{"formula": "Cu2NiPd (10-10) surface", "sg": "R-3m", "case": "5.2 Å thick film", "xc": "EAM (force field)", "specific surface energy [J/m2]": 1.7}
{"formula": "Al5NiPdSr (010) surface", "sg": "Imm2", "case": "10.8 Å thick film", "xc": "PET-OMat-S (machine-learned potential)", "specific surface energy [J/m2]": 1.1}
{"formula": "GaNi2Y (10-10) surface", "sg": "R-3m", "case": "11.8 Å thick film", "xc": "DFT (PBEsol)", "specific surface energy [J/m2]": 1.8}
{"formula": "AlTi8Sb2 (100) surface", "sg": "C2/m", "case": "13.3 Å thick film", "xc": "PET-MAD-S 1.6 (machine-learned potential)", "specific surface energy [J/m2]": 1.4}
{"formula": "Nb4Ru", "sg": "C2/m", "case": "(001) surface, 8.5 Å film", "xc": "DFT (r2SCAN)", "specific surface energy [J/m2]": 2.6}
{"formula": "AuFeSb4 (001) surface", "sg": "P2_1/c", "case": "12.9 Å thick film", "xc": "HSE12", "remark": "doubtful: it includes the strain energy of another functional's geometry", "specific surface energy [J/m2]": 0.6}
{"formula": "InLiSe2 (11-20) surface", "sg": "R-3m", "case": "11.7 Å thick film", "xc": "DFT (PBEsol)", "specific surface energy [J/m2]": 0.5}
{"formula": "SnPb5Te6 (010) surface", "sg": "C2/m", "case": "20.4 Å thick film", "xc": "PET-OMat-S (machine-learned potential)", "specific surface energy [J/m2]": 0.3}